Calculated properties

HSE06 run on Ba2FeH6 (Fm-3m) finished: crystal density = 4.670 g cm⁻³, average nearest-neighbor distance = 1.899 Å, cell parameter a = 7.823 Å, mean Fe-site bond distance (CN = 6) = 1.646 Å
PBEsol+DMFT run on Ru3AgNi2 (P3m1) finished: largest local d moment surviving at long times in the paramagnet = 0.391 μ_B, highest instantaneous on-site magnetic moment of the d electrons = 1.577 μ_B, effective mass enhancement = 1.851
HSE06 run on LaZnGa (P4/nmm) finished: DOS near E_F (about ±0.2 eV) = 0.584 states/eV per atom, arithmetic mean of the Voigt and Reuss shear moduli = 34.97 GPa, VRH-averaged elastic modulus E = 85.33 GPa, elastic stiffness coefficient c11 = 103.3 GPa, elastic stiffness coefficient c12 = 19.73 GPa, elastic stiffness coefficient c13 = 31.40 GPa
PET-MAD-S 1.6 (machine-learned potential) run on Sn3Ge3N8 (R-3m) finished: elastic stiffness coefficient c44 = 108.5 GPa, Poisson's ratio (Hill) = 0.254, Vickers hardness H_V from an empirical formula = 18.00 GPa, polycrystalline longitudinal elastic wave velocity v_l = 7.156 km s⁻¹, S-wave velocity of the polycrystalline material = 4.109 km s⁻¹, Debye temperature Θ_D from the average sound velocity = 601.6 K
WC run on gallium(III) oxide (Pnma) (remark: doubtful: the cells may differ in a second way, such as a distortion that only some of them made, so their differences needn't come from the stated change) finished: calculated energy gap = 1.4 eV [observed: Ga2O3 (C2/m): band gap = 4.8 eV]
r²SCAN run on W4Si3Ge5 (Imm2), at 5 GPa finished: cell parameter a = 4.605 Å, length of lattice vector b = 9.212 Å, lattice parameter c = 7.979 Å, crystal density = 11.60 g cm⁻³, average nearest-neighbor distance = 2.610 Å, shortest bond length from Ge to its first coordination sphere = 2.593 Å
HSE06 run on InAl2As3 (I-4m2) finished: calculated direct gap E_g,dir = 1.905 eV
PBEsol run on Ti4C2PSe (P-6m2) finished: resistivity ρ at 300 K = 26 μΩ·cm